Computed values

formula; symmetry; functional; result
cubic Laves phase NaAu2; -; isotropic Eliashberg theory in PBEsol; superconducting temperature by isotropic Eliashberg theory 0.0 K
β-stannous selenide; -; r²SCAN; mean electron mass 0.19 electron masses
TaNbSe; P4/nmm; r²SCAN+D4; net moment 0.00 μB per atom
molybdenum sulfoselenide; #6; r²SCAN; calculated least direct gap 1.54 eV